DFT results

With LAK, we obtain for neutral hydrogen in an interstitial position in ordered GaP0.25Sb0.75 (#38) (vs. pure elements, 32 atoms/cell) (remark: doubtful: it includes the strain energy of another functional's geometry) a formation energy of 1.6 eV.
Calculations on a neutral In vacancy (site 4 of 6) in In3P2As (P3m1) (36-atom cell) with DFT-LDA yield an average outward displacement of the defect's nearest neighbors of -0.337 Å and a greatest distance moved by any host atom of 0.607 Å.
Calculations on the (11-20) face of ZnHg2S2Se (#156) (slab thickness = 4.2 Å) with DFT (PBE) yield an IP of 5.8 eV.
Calculations on a neutral oxygen vacancy (6-fold site) in LaYAl2O6 (#155) (simulation box of 40 atoms) with DFT (PBEsol) yield an average outward displacement of the defect's nearest neighbors of -0.009 Å and a greatest distance moved by any host atom of 0.256 Å.
With SevenNet-l3i5 (machine-learned potential), we obtain for Nb substituting for Zr in anatase-type ZrO2 (I41/amd) (1 in 10) a substitution energy of 2.6 eV.
With DFT-LDA, we obtain for ordered Mg0.2Zn0.8O (#119) a computed widest DOS gap near the Fermi level EF of 1.047 eV and a computed E_LUMO − E_HOMO of 1.047 eV. Measurements on Mg0.2Zn0.8O (alloy, wurtzite, P63mc) find an optical gap of 3.75 eV (film, 300 K, nominal composition, Mg fraction 0.1725 by EDX, Tauc plot of absorption).
Calculations on neutral tellurium on the platinum site in moncheite (platinum ditelluride) (27-atom cell, Te-rich growth conditions) with PBE+D3(BJ) yield a formation energy of 0.8 eV.
With PBEsol+D3, we obtain for a two-dimensional structure of Sn3Se2S4 (#2) (N = 2 layers) (remark: doubtful) an electron band mass of 0.34 mₑ.